Calculated properties

amorphous InGaZnO4 of low density (5.24 g/cm³), In atom (neighbours O at 2.13, 2.15, 2.15, 2.21 and 2.37 Å; nearest metal Ga at 3.00 Å; 5.47 Å from the defect) at an O vacancy holding one H (charge 0; as H on metal; the missing O was bonded to 2 Ga and 1 Zn; nearest metals Ga at 1.7 Å, Ga at 1.8 Å, Zn at 3.1 Å, Zn at 3.4 Å and In at 3.8 Å) by DFT-r2SCAN (remark: not checked against measurements; a learned potential made the glass; this method's Ga and In couplings were 30 to 70% too small in two measured radicals; the isotropic part lacks core polarization; this form is never the stable one in HSE06) → isotropic part of the ¹¹⁵In hyperfine tensor 34.9 MHz, smallest-magnitude principal value of the ¹¹⁵In hyperfine tensor 34.6 MHz, principal value of A(¹¹⁵In) with the second-largest magnitude 34.7 MHz, A$_{max}$(¹¹⁵In) (hyperfine principal value of largest magnitude) 35.2 MHz
amorphous Si3N4 with 4.3 NH2 and 4.3 NH per nm², reaction N-H* + HfCl4 → N-HfCl3* + HCl at a full inhibitor layer of 1,2,4-triazole (bound by triazole + NH2* → C2H2N3* + NH3; 3.4 per nm²), 1.16 nm² cell, gas at 10 Pa by transition-state theory on r2SCAN+rVV10 (remark: not checked against measurements; its edge-sharing tetrahedra may be unusually reactive; one patch of a glass that a learned potential made; the slab has a lower form; with estimated vibrations) → common logarithm of the net per-site reaction rate in s⁻¹ at 150 °C, competition from other reactions ignored -11.2, common logarithm of the net per-site reaction rate in s⁻¹ at 250 °C, competition from other reactions ignored -6.5, common logarithm of the net per-site reaction rate in s⁻¹ at 350 °C, competition from other reactions ignored -4.3
layered hexagonal (held flat) GaN with Sc on 25% of the cation sites, clamped to the wurtzite phase's (0001) plane at -1% biaxial strain, one quasi-random Ga36Sc12N48 cell by DFT-PBEsol (remark: not checked against measurements) → a 3.236 Å, lattice constant c 4.989 Å
4H-SiC, interstitial Ti atom ($\mathrm{Ti_{i}}$), minimum-energy configuration at every charge state by DFT-r2SCAN (remark: not checked against measurements) → minimum principal component of the elastic dipole tensor, charge state +1, Fermi level at the valence band maximum (positive for expansion) 7.5 eV, middle of the three eigenvalues of the elastic dipole P, charge state q = +1, Fermi level pinned at the VBM, P > 0 for expansion 23.4 eV, maximum principal elastic dipole, charge +1, E$_{F}$ − E$_{VBM}$ = 0 (positive for expansion) 23.4 eV
hydroxylated monoclinic HfO2(-111), with 2.3 terminal OH and 2.3 bridging OH per nm², surface O atom (bonded to H and Hf, and to Hf of the adsorbate; donating an H bond to I; 0.1 Å above the adsorbate-free surface's top heavy atom) beside reacted HfI4 (split into HfI3 (on Hf and O) and I (on Hf)), coverage 0.76 per nm² by r2SCAN ΔSCF on r2SCAN+rVV10 geometries (remark: its lab check passed, but had no case like this; other products may be lower) → O 1s core-level binding energy (CLBE, from the surface's pre-adsorption vacuum level, aligned to one measured peak) 536.51 eV, O 1s relative binding energy (substrate line set to zero) 1.31 eV, initial-state part of BE(O 1s) − BE(substrate O 1s) 0.85 eV, final-state (screening) contribution to the O 1s binding energy shift from the substrate line 0.46 eV
NbSi$_{2}$ in P6$_{2}$22, hexagonal, Nb on the Si site ($\mathrm{Nb_{Si}}$) by DFT-r2SCAN → defect relaxation volume (243-site supercell) 8.6 Å^3, distance from the point-defect atom to the closest silicon atom 2.66 Å, distance of the Nb defect atom from the centre of its site 0.12 Å, Bader charge on the Nb point-defect atom 0.70 e
PF$_{3}$⁻ + Pt(CO)$_{2}$ fragmentation channel in DEA to gaseous Pt(CO)$_{2}$(PF$_{3}$) by B2GP-PLYP-D3(BJ)//ωB97X-D3(BJ) (remark: not checked against measurements) → thermochemical threshold at 0 K 1.43 eV
single Ti adatom on suspended single-layer 1H-MoS$_{2}$ in which one vertical S pair is replaced by O by rev-vdW-DF2 on r2SCAN+rVV10 geometries (remark: the same calculation in r2SCAN+rVV10 missed its lab check; a lower state that displaces an atom of the sheet isn't counted) → −ΔE$_{ads}$ at the most stable site, relative to the free atom 3.80 eV, energy of the lowest-energy site referenced to the adatom on the pristine sheet -1.08 eV
Sb4 cluster on Ta(110), lowest-energy non-flat-lying structure by r2SCAN+rVV10 → shortest intracluster Sb–Sb distance 2.65 Å, shortest interatomic distance to Ta in the surface 2.76 Å, total Bader charge of the cluster -1.28 e, Σm_Hirshfeld over the cluster atoms (spin only) 0.0 μ_B, cluster–substrate binding energy excluding the relaxation of the detached cluster (positive = bound) 8.10 eV
bare Cu(111) slab, (ethylcyclopentadienyl)(pyrrolyl)ruthenium adsorbed, A = 0.88 nm² per cell by r2SCAN+rVV10 (remark: a lower, reacted state exists; crowded by its periodic images) → change in surface dipole moment per simulation cell upon adsorption (positive when its positive end faces outward) 0.85 e Å, Δφ on adsorption -1.74 eV, ZPVE contribution to the adsorption energy -0.01 eV, adsorption entropy ΔS$_{ads}$ at 250 °C and 1 bar, harmonic approximation -193 J/(mol K)
layered hexagonal GaN doped with 37.5 cat% Sc, held flat, zero pressure, one Ga$_{30}$Sc$_{18}$N$_{48}$ SQS by r2SCAN+rVV10 → effective coordination number (ECN) of Ga 4.1, average length of bonds to Ga 2.007 Å, effective coordination number (ECN) of Sc 4.7, average length of bonds to Sc 2.125 Å, effective coordination number (ECN) of N 4.3, average length of bonds to N 2.049 Å
CF$_{3}$ on clean α-Al$_{2}$O$_{3}$(0001), associative (non-dissociative) adsorption at 0.73 nm⁻² by r2SCAN+rVV10 → surface distortion energy 0.07 eV, adsorbate strain energy (distortion/interaction analysis) 0.08 eV, interaction energy of the strained adsorbate and surface in the distortion/interaction analysis -0.60 eV, non-local dispersion part of the adsorption energy -0.18 eV, zero-point energy change upon adsorption (ΔZPE) 0.02 eV, highest harmonic wavenumber of the adsorbate 1315 cm-1
gaseous PMe2Ph⁺, doublet, cation of: dimethyl(phenyl)phosphine by ωB97X-D3(BJ) → shortest central atom–ligand distance d(P–C) 1.750 Å, center-to-ligand d$_{max}$(P–C) 1.795 Å, smallest carbon–phosphorus–carbon angle 112 °, maximum C–P–C valence angle 114 °
gas-phase ion-pair formation e⁻ + GeMe3(O2CH) → GeMe3⁺ + O2CH⁻ + e⁻ by PBE0-D3(BJ)//ωB97X-D3(BJ) (remark: not checked against measurements) → thermochemical threshold at 0 K 7.30 eV
the Σ3 (111) twin boundary in B20 CoSi by LDA + Landauer transport (remark: the same calculation in r2SCAN missed its lab check on pure metals' clean boundaries; sensitive to the cell, as the crystal has few channels; may not be converged; its magnetic state is unsure) → resistance-area product 22.3 fΩ m², average probability of electron reflection 64.2 %, G/A (Landauer) 0.02881 ×10¹⁵ S/m²
product complex of the gas-phase protolysis Ru(EtCp)2 + CH3OH → Ru(CH3O)(EtCp) + EtCpH, singlet; EtCpH: 1-ethylcyclopentadiene by ωB97X-D3(BJ) → molar entropy at 298 K and 1 bar referenced to the isolated reactants -181.0 J/(mol K), total Hirshfeld charge of the reactant 1 fragment 0.27 e
MoO$_{2}$Cl$_{2}$ adsorbed on the clean Pd(111) surface, coverage 0.95 per nm², reacted: split into MoO2Cl (on Pd) and Cl (on Pd), 1 Mo-Cl bond opened by r2SCAN+rVV10 (remark: this method missed its lab check; other products may be lower) → adsorption energy with surface reaction, referenced to the gas-phase molecule (exothermic negative) -2.31 eV
amorphous LaAlO$_{3}$ network, reaction La-O + NH3 → La-NH2 + H-O of one molecule with one La-O bond, for cleavage of one typical La–O bond of length 2.59 Å, La center bound to 7 O, departing O bound to 1 Al and 3 La, angles at O of 92°, 99° and 102° to the bond by PBE0-D3(BJ) on r2SCAN+rVV10 geometries (remark: a learned potential made the glass; a higher saddle may lie on the way) → calculated E$_{g}$ (Γ point, TS) 6.03 eV
bare RuAl(110), C atom (bonded to 3 H and C; one of 2 alike) of intact adsorbed tricarbonyl(2,3-dimethylbutadiene)ruthenium, coverage 1.00 per nm² by RPBE ΔSCF on r2SCAN+rVV10 geometries (remark: not checked against measurements; at best metastable, as a reacted form is lower; the hole is probably overscreened in this small cell; a charge-transfer final state, so the main line may lie higher) → core-level C 1s binding-energy shift (relative to C bonded to 3 H and C in gaseous Ru(dmbd)(CO)3, after adding the adsorbate-free surface's work function) -1.39 eV
anatase TiO$_{2}$:Be,Ta (1 Be and 2 Ta at Ti sites, 8-formula-unit cell), lowest in energy of the arrangements tried, cell shape and volume relaxed, space group P1, parent anatase cell axes with a ≤ b by DFT (LDA) (remark: the same calculation in r2SCAN+rVV10 missed its lab check; the cell is polar, so this may be a frozen ferroelectric's response) → frequency of the a-polarised soft phonon 217 cm-1, frequency of the soft mode polarized along b 249 cm-1, soft-mode frequency ω$_{s}$ in the c direction 386 cm-1, relative contribution of the soft mode to the lattice dielectric constant along a 0.16, soft-mode share of the b-axis lattice permittivity 0.26, relative contribution of the soft mode to the lattice dielectric constant along c 0.13
clean, 2×1-reconstructed (001) face of silicon, band of the antisymmetric deformation of CH3 bonded to Si (2 modes per cell) at the reacting site after the step SiH3CH3(g) → SiH2CH3* + H* (at neighbouring atoms of two dimers in one row (bare Si and bare Ge)), in-plane cell area of 2.4 nm² by DFT-PBEsol (remark: the product may have lower forms) → intensity-weighted mean harmonic frequency 1372 cm-1
amorphous SiO$_{2}$ with 4.1 OH/nm², reaction [C7H17NO2Si]H* + Hf(NMe2)4 → [C7H17NO2Si]Hf(NMe2)3* + HNMe2 (Hf(NMe2)4 = tetrakis(dimethylamido)hafnium) at a full inhibitor layer of (3-aminopropyl)triethoxysilane (bound by APTES + H* → SiC7H18NO2* + C2H6O; 1.4 per nm²), less one molecule per cell,, A = 1.45 nm² per cell by r2SCAN+rVV10 (remark: not checked against measurements; one patch of a glass that a learned potential made; other bonds change too; the slab has a lower form) → final-state energy with products adsorbed, relative to reactants at infinite separation -0.96 eV, ΔE, separated reactants → separated products -0.23 eV
uncovered Nb(110) surface, reaction SiMe3(NMe2) → SiMe3* + NMe2* (dissociative adsorption), A = 1.23 nm² per surface cell by rev-vdW-DF2//r2SCAN+rVV10 (remark: not checked against measurements) → E(product) − E(separated reactants) -1.76 eV
[Hf(C$_{3}$H$_{4}$O$_{3}$)(OH)$_{2}$(H$_{2}$O)$_{3}$] in water, pentagonal bipyramidal, singlet, ligand bound by 1 alcohol O and 1 carboxyl O; ligand, in any protonation state: L-lactate by B3LYP-D4/C-PCM with no outer waters → bond length from Hf to the ligand's alcohol O 2.072 Å, Hf–O(carboxyl) distance 2.200 Å, minimum hafnium–oxygen bond length to an OH ligand 2.011 Å, maximum Hf–OH bond distance 2.069 Å, length of the shortest Hf–OH₂ bond 2.311 Å, maximum Hf–O distance to coordinated water 2.331 Å
polar o-phase (Pca21) ZrO$_{2}$ containing uncompensated O vacancies at a site concentration of 6.25%, 0 GPa, relaxed Zr$_{32}$O$_{60}$ supercell, single domain, 1-axis on the long axis, 3-axis on the polarization vector as defined from cubic fluorite by DFT-r2SCAN (remark: not checked against measurements) → elastic modulus C11 347 GPa, elastic modulus C22 354 GPa, elastic modulus C33 305 GPa, elastic modulus C23 110 GPa, elastic modulus C13 101 GPa, elastic modulus C12 141 GPa
interstitial H atom in the vicinity of the a-Al$_{2}$O$_{3}$/a-SiO$_{2}$ interface, distance to interface 2 = 3.5 Å, in a-SiO$_{2}$, CN(O) = 1 at q = +1, CN(Al) = 2 at q = -1 by HISS (remark: one site in one model; shallow levels aren't counted; its depth differs with its charge) → preferred charge state for a Fermi level at the valence band top of amorphous Al$_{2}$O$_{3}$ 1 e, q(E$_{F}$ = E$_{CBM}$), a-Al$_{2}$O$_{3}$ -1 e
gaseous Si(CH3)2(N(CH3)2)(OSi(OSiH3)3) by ωB97X-D3(BJ) → total dipole moment 2.49 D
rock-salt TiC in Fm$\bar{3}$m, cubic, Pd substituting for Ti ($\mathrm{Pd_{Ti}}$) by RPBE (remark: not checked against measurements) → principal value of the isotropic elastic dipole tensor, P (positive = expansive) 1.8 eV
Zn$_{11}$Y$_{3}$ in Immm, orthorhombic, r²SCAN geometry, a < b < c setting by DFT-PBEsol → specific Sharvin conductance, (001) plane 0.421 ×10¹⁵ S/m², specific Sharvin conductance, (100) plane 0.582 ×10¹⁵ S/m², specific Sharvin conductance, (010) plane 0.389 ×10¹⁵ S/m², specific Sharvin conductance, (110) plane 0.558 ×10¹⁵ S/m², specific Sharvin conductance, (101) plane 0.572 ×10¹⁵ S/m², specific Sharvin conductance, (011) plane 0.416 ×10¹⁵ S/m²
amorphous indium gallium zinc oxide with an atomic ratio of In:Ga:Zn = 2:3:1, O atom (of a hydroxyl; neighbours Ga at 1.91 Å (which has 5 O), In at 2.16 Å (6 O); H at 0.979 Å; 0.98 Å from the defect) at interstitial H (charge +1; as a hydroxyl; nearest metals Ga at 2.4 Å, Ga at 2.7 Å, In at 2.7 Å, Zn at 2.8 Å and Ga at 2.9 Å) by HSE06 on r2SCAN geometries (remark: such values missed their lab check; a learned potential made the glass; the sign means little, as η is near 1) → ¹⁷O quadrupolar coupling constant C_Q -5.76 MHz, quadrupolar asymmetry parameter η$_{Q}$ 0.93
dissociative electron attachment to gas-phase PI yielding I⁻ and P by B2GP-PLYP-D3(BJ)//ωB97X-D3(BJ) (remark: not checked against measurements) → thermochemical threshold at 0 K -0.79 eV
hexagonal GaN (layered, sheets fixed flat) with an average Sc cation-site occupancy of 33.3% and the dopants in successively filled adjacent layers perpendicular to c, Ga$_{32}$Sc$_{16}$N$_{48}$ cell at its equilibrium lattice parameters by DFT (LDA) → a 3.455 Å, lattice constant c 4.403 Å